At the r²SCAN+rVV10 level, a shorted metal-ferroelectric-metal structure of Pca2_1 Hf$_{0.5}$Zr$_{0.5}$O$_{2}$(001) with W(110) as top and bottom electrodes (t = 8 cation layers, cation-ordered, W (bcc) strained to lattice-match the film, abrupt monodomain model, P = 0 for cubic fluorite, 1/2 excess O per outermost cation site at the upper interface) (remark: not checked against measurements; such voltages were far off in lab checks, mostly with the wrong sign) shows a top-minus-bottom electron barrier asymmetry at D = 0, expressed as a voltage of -0.16 V.
According to HSE06, $\mathrm{Zn_{Al}}$ in AlN (aluminium nitride) has a shortest Zn–N bond length, q = +1 of 1.91 Å, a displacement of Zn from the lattice site in charge state +1 of 0.12 Å, a shortest Zn–N bond length, q = 0 of 1.97 Å, a displacement of Zn from the lattice site in charge state 0 of 0.10 Å, a shortest Zn–N bond length, q = -1 of 2.02 Å and a displacement of Zn from the lattice site in charge state -1 of 0.02 Å.
At the r2SCAN level, the ($\mathrm{N_{C}}$–$\mathrm{H_{i}}$) defect complex in 4H-carborundum (space group P6$_{3}$mc) (4H polytype, charge 0, on the C site with 4 Si at 1.89 Å, atom: N with 4 Si at 1.84 to 1.93 Å, part of the defect) shows a N Bader charge q (ground state) of -2.30 e.
At the r²SCAN+rVV10 level, atomic N adsorbed on the clean GaN(10$\bar{1}$0) surface (coverage of 1.01 nm⁻²) (remark: at best metastable, as a reacted form is lower in r2SCAN+rVV10; a bond of the surface opens) shows a Bader charge on the adsorbate (net, positive for electron loss) of -0.89 e, a VL shift upon adsorption of 0.25 eV and a size of the Hirshfeld-partitioned spin moment on the adsorbed species of 0.29 Bohr magnetons.
According to harmonic transition-state theory on rev-vdW-DF2, the surface reaction TiCl4(ads) + AlCl2(ads) → AlCl3(ads) + TiCl3(ads) on Al-terminated Al3Ti(110) (remark: this method missed its lab check on barriers) has a log10 k$_{fwd}$ (s⁻¹ per site, unit coverages) at 200 °C of 8.5, a log10 k$_{fwd}$ (s⁻¹ per site, unit coverages) at 300 °C of 9.2, a log10 k$_{fwd}$ (s⁻¹ per site, unit coverages) at 400 °C of 9.7 and a lg(k$_{rev}$/s⁻¹) at 300 °C, site-normalised, unit coverages of 10.6.
According to DD-RSH-CAM, $\mathrm{As_{Si}}$ in α-quartz silicon dioxide (space group P3$_{2}$21) (remark: the host's gap may be too wide; this method missed its lab check) has a transition level (+/−) above E$_{v}$ of 6.68 eV and a transition level (+/−) below E$_{c}$ of 4.24 eV.
According to transition-state theory on optB88-vdW//r²SCAN+rVV10, tetrakis(dimethylamido)hafnium adsorbed on amorphous TiO2 with 4.1 OH per nm² (1.46 nm² cell, gas at 10 Pa) (remark: not checked against measurements; one patch of a glass that a learned potential made) has a log10 of the equilibrium site occupancy (fraction of sites) by the intact molecule at 250 °C, neglecting reactions of -0.1.
According to HSE06, $\mathrm{Bi_{Hf}}$ in HfSiO$_{4}$ (hafnium orthosilicate) (space group I4$_{1}$/amd) (remark: spin-orbit coupling matters here, and is left out; a charge may not be stable; the host's gap may be too narrow; this method missed its lab check) has a donor level (+/0) above E$_{v}$ of 1.88 eV, a donor level (+/0) below E$_{c}$ of 5.33 eV, an acceptor level (0/−) above E$_{v}$ of 2.07 eV and an acceptor level (0/−) below E$_{c}$ of 5.15 eV.
At the r²SCAN+rVV10 level, the Rh_3 cluster on a 1T-PtSe$_{2}$ monolayer (remark: this method missed its lab check; reactions weren't searched for, so a lower one may exist) shows an energy of the surface-bond-breaking configuration relative to the lowest-energy intact configuration of -2.66 eV.
At the RPBE ΔSCF on r²SCAN+rVV10 geometries level, a surface Ti atom (bonded to H and 8 Si, and to C and Ga of the adsorbate; 0.1 Å above the adsorbate-free surface's top heavy atom) beside intact adsorbed GaMe3 on clean (001)-oriented C54 TiSi$_{2}$ surface (surface coverage 0.64 nm⁻²) (remark: its lab check passed, but had no case like this; the thin slab distorts; the surface is metastable, as it has a lower form; at best metastable, as a reacted form is lower) shows a Ti 2p3/2 CLS relative to the substrate component of 0.62 eV.
At the r2SCAN level, antipolar orthorhombic (Pbca) ZrO2 with N on 3.12% of the anion sites and compensating vacancies on 1.56% of the O sites (stress-free, Zr32O61N2 cell) (remark: not checked against measurements) shows a computed bandgap energy (counting any defect levels) of 3.7 eV.
According to ωB97X-D3(BJ), gaseous Cd(OH)2⁺ (doublet, cation of: dihydroxocadmium) has a shortest center-to-ligand Cd-O distance of 1.926 Å, a max. central atom-ligand distance d(Cd-O) of 2.171 Å and an O–Cd–O valence angle of 175 deg.
According to r²SCAN+rVV10, MoO2Cl2 adsorbed on a full inhibitor layer of pinacolborane (bound by HBpin + H* → BC6H12O2* + H2; 1.7 per nm²) on amorphous Si$_{3}$N$_{4}$ surface with 4.3 NH$_{2}$ nm⁻² and 4.3 NH nm⁻² (1.16 nm² periodic slab model) (remark: one patch of a glass that a learned potential made; the slab has a lower form) has a shortest distance from the molecule's Cl to the surface's H of 2.17 Å, a shortest distance from the molecule's Mo to the surface's N of 2.41 Å, an elevation of the precursor's Mo above the highest non-hydrogen atom of the undisturbed layer of -3.3 Å and a Bader net charge of the adsorbate of -0.17 e.
According to PBEsol, $\mathrm{H_{i}}$ in cubic aluminium phosphide (charge state +1) (remark: rough, as an atom is too loosely held to be harmonic; rough, as it relaxed to another structure than r2SCAN's; that move may be an artifact of one k-point) has a smallest eigenvalue of the on-site force-constant matrix of H of 0.4 eV/Å², an on-site force constant of H along the intermediate principal axis of 1.1 eV/Å² and an on-site spring constant k$_{max}$ of hydrogen in the direction of greatest stiffness of 17.7 eV/Å².
According to rev-vdW-DF2//r²SCAN+rVV10, hydroxylated monoclinic HfO$_{2}$(001) (7.6 bridging OH per nm²) with adsorbed NH$_{2}$ (molecular adsorbate, areal density 0.95 nm⁻²) (remark: not checked against measurements) has an adsorbate binding energy E$_{b}$ (more negative = stronger binding) of -1.03 eV.
At the PBE0-D3(BJ)/SMD//B3LYP-D4 with no outer waters level, the aqueous conversion of [VO2(C3H2O4)(H2O)]⁻ (distorted trigonal bipyramidal, singlet, ligand bound by 2 carboxyl O) to [VO2(C3H3O4)(OH)]⁻ (tetrahedral, singlet, ligand bound by 1 carboxyl O, protonated at carboxyl O) (balanced by liquid water; ligand, in any protonation state: malonate) (remark: not checked against measurements) shows a standard Gibbs energy change at 25 °C of -5.8 kJ/mol.
At the r²SCAN+rVV10 level, methoxytrimethylsilane adsorbed on bare Ru(0001) (1.01 nm² cell) shows a change in the surface-normal dipole moment per cell on adsorption, positive if its positive end is on the vacuum side of 0.79 e Å, a ΔΦ of -1.43 eV, a vibrational zero-point term in the adsorption energy of -0.02 eV and an entropy change upon adsorption within the harmonic approximation, T = 250 °C, p = 1 bar of -188 J/(mol K).
According to HSE06, interstitial copper within the layer of free-standing single-layer 2H-MoTe$_{2}$ (remark: such sites, shapes and spins missed their lab check) has a total magnetic moment (spin only) in charge state -1 of 2 Bohr magnetons, a nearest-neighbor Cu–Mo distance in charge state -1 of 2.46 Å and a Bader charge of the Cu atom in charge state -1 of -0.12 e.
At the harmonic transition-state theory on r²SCAN+rVV10//rev-vdW-DF2 level, the reaction SiIOC(CH3)(CHC(CH3)(O))* → SiOC(CH3)(CHC(CH3)(O))* + I* on Co/Si-terminated CoSi(100) (remark: the same calculation in rev-vdW-DF2 missed its lab check on barriers; close to its periodic image, so may depend on the cell's size; the slab's lower magnetic state isn't used) shows a log10 of the forward rate coefficient in s⁻¹ at 200 °C of 4.5, a log10 of the forward rate coefficient in s⁻¹ at 300 °C of 5.9 and a log10 of the forward rate coefficient in s⁻¹ at 400 °C of 6.9.
According to LAK with a full core hole on r²SCAN geometries, an O atom (neighbours Ga at 1.90 Å (which has 5 O), In at 2.12 Å (5 O), In at 2.17 Å (5 O), In at 2.35 Å (5 O); 3.16 Å from the defect) at an O vacancy (charge +2; the missing O was bonded to 2 In and 2 Zn; nearest metals In at 2.0 Å, Zn at 2.4 Å, In at 2.7 Å, Zn at 2.8 Å and In at 3.4 Å) in amorphous In-Ga-Zn oxide (In:Ga:Zn = 4:1:1) (1 eV broadening, energy scale calibrated to ZnO's measured peak) (remark: not checked against measurements; a learned potential made the glass; includes a lasting rearrangement of the glass) has a cross section at the 1st of 3 maxima in the O K-edge NEXAFS spectrum of 0.95 Mb, an O K-edge XANES peak height (absolute cross section, 2nd of 3 peaks) of 0.64 Mb and an O K-edge absorption cross section at the 3rd of 3 peaks of 0.66 Mb.
According to CCSD(T)-corrected RPA+rSE//r²SCAN+rVV10, MeOH adsorbed on Si(100)-(2×1), with one Cl on each dimer atom (molecular adsorbate, areal density 0.85 nm⁻²) (remark: not checked against measurements) has an adsorbate binding energy E$_{b}$ (more negative = stronger binding) of -0.21 eV.
At the B2GP-PLYP-D3(BJ)//ωB97X-D3(BJ) level, the gas-phase dissociative ionization e⁻ + GaH(OH2) → Ga(OH2) + H⁺ + 2 e⁻ (remark: not checked against measurements) shows a thermochemical threshold at 0 K of 16.36 eV.
According to RPBE at r²SCAN's lattice, $\mathrm{Si_{Ga}}$ in β-gallia (space group C2/m) (charge +1, at a 4-fold site of Ga, Cs symmetry, local vibrational mode: the highest of 4, mainly a stretch of O-Si) (remark: its lab check passed, but had no case like this) has a ν$_{harm}$ of 883 cm⁻¹.
According to r2SCAN, nitrogen atom in an interstitial hole at the Σ5 (310)[001] symmetric tilt coincidence-site-lattice boundary in CsCl-structure IrAl (most stable solute configuration, Γ = 1/0.85 atoms/nm²) has a minimum N-Al distance from the solute of 1.83 Å, a minimum N-Ir distance from the solute of 2.16 Å, a Bader charge of the N solute of -1.89 e and a volume of the Voronoi polyhedron around the N solute of 10.8 Å^3.
According to RPBE on rescaled r²SCAN geometries, O trapped at a vacancy of Co in CoAl (space group Pm-3m) (O next to 1 Co and 4 Al) (remark: not checked against measurements; run without spin, though r2SCAN would give the crystal moments) has a binding energy E$_{b}$ between the vacancy and the O interstitial (zero-point vibrations omitted, positive if binding is favourable) of 1.86 eV and an E$_{b}$(O–vacancy) for interstitial O (positive = bound, incl. r²SCAN ZPE) of 1.86 eV.
At the PBE0-D3(BJ)/SMD//B3LYP-D4 with 12 explicit outer waters level, the aqueous equilibrium [Cu(H2O)4]⁺ + CHO2⁻ ⇌ [Cu(CHO2)(H2O)3] + H2O (ligand, in any protonation state: formate) (remark: the same calculation in ωB97M-V/SMD missed its lab check; the method's mean absolute error on like measurements is 2.2 log units) shows a log10 of the complex formation constant at 25 °C of 1.4.
At the RPBE on rescaled r²SCAN geometries level, an unsupported 0.69-nm-thick nanosheet with (100) faces, made of TaAs (tantalum monoarsenide) (space group I4$_{1}$md) (4-monolayer film, J ∥ [010], 300 K) (remark: not checked against measurements; very sensitive to the Fermi level) shows a width-normalised Sharvin conductance G$_{Sh}$/W of 1.56 G₀/nm, a Sharvin conductance per unit area of 0.174 ×10¹⁵ S/m², a ballistic conductance per area normalized to the bulk value of 4.30 and a conductivity relative to bulk at the same constant relaxation time of 1.88.
At the transition-state theory on HSE06-D3(BJ)//r²SCAN+rVV10 level, the reaction O-H* + HfCp(NMe2)3 → O-Hf(C5H5)(NMe2)2* + HNMe2 (HfCp(NMe2)3 = (cyclopentadienyl)tris(dimethylamido)hafnium) on a-WO$_{3}$ surface (4.1 OH nm⁻²) representing the native oxide of tungsten (in-plane cell area 1.46 nm², pressure of the gas 10 Pa) (remark: r2SCAN+rVV10 missed its lab check on sticking probabilities; an upper limit; no saddle was found; one patch of a glass that a learned potential made) shows a log10(r$_{net}$ / s⁻¹) per site at 150 °C, competing reactions neglected of 4.1, a log10(r$_{net}$ / s⁻¹) per site at 250 °C, competing reactions neglected of 4.1, a log10(r$_{net}$ / s⁻¹) per site at 350 °C, competing reactions neglected of 4.0 and a log10(r$_{net}$ / s⁻¹) per site at 450 °C, competing reactions neglected of 4.0.
According to a collision-limit estimate on CCSD(T)//PBE0-D3(BJ), the gas-phase reaction IrCl → Ir + Cl (remark: not checked against measurements; spin-orbit coupling is treated only roughly) has a log₁₀ of the upper-bound high-pressure-limit rate coefficient in s⁻¹ at 200 °C of -19.5, a log₁₀ of the upper-bound high-pressure-limit rate coefficient in s⁻¹ at 300 °C of -13.5 and a log₁₀ of the upper-bound high-pressure-limit rate coefficient in s⁻¹ at 400 °C of -9.2.
At the LAK + Boltzmann transport with a constant mean free path level, LuRuB$_{4}$ (space group Pbam) (after r2SCAN structural relaxation, unit cell with c < a < b) (remark: the same calculation in r2SCAN missed its lab check) shows a 295 K ordinary Hall coeff. (low field, B along a, − for electrons, + for holes) of -5.34 ×10⁻¹⁰ m³/C, an ordinary low-field Hall coefficient R$_{H}$ for B ∥ b at 295 K (negative for electrons) of -8.27 ×10⁻¹⁰ m³/C, a low-field ordinary Hall coeff. (295 K, B ∥ c, n-type negative) of -5.56 ×10⁻¹⁰ m³/C and a directional mean of the ordinary Hall coefficient for ω$_{cτ}$ ≪ 1 at 295 K (R$_{H}$ < 0 for electrons) of -6.39 ×10⁻¹⁰ m³/C.
According to rev-vdW-DF2, Zn(C$_{2}$H$_{5}$)$_{2}$F/Mo(110) (remark: a bond is so stretched that an adsorbate may be little more than its pieces; some starts fell apart, so it may be short-lived) has a shortest Zn–Mo bond length between adsorbate and surface of 2.66 Å, a shortest C–Mo bond length between adsorbate and surface of 2.62 Å, a shortest F–Mo bond length between adsorbate and surface of 2.00 Å, an intramolecular Zn–C bond length of the adsorbed species of 2.02 Å and a C-C bond length of the adsorbed species of 1.53 Å.
At the LDA level, tin-alloyed rutile TiO$_{2}$ containing 1 Sn in place of Ti per 8 formula units (zero applied stress) (remark: not checked against measurements) shows an energy above the phase-separated mixture of 0.875 rutile TiO$_{2}$ and 0.125 rutile SnO$_{2}$ of 43.6 meV per formula unit.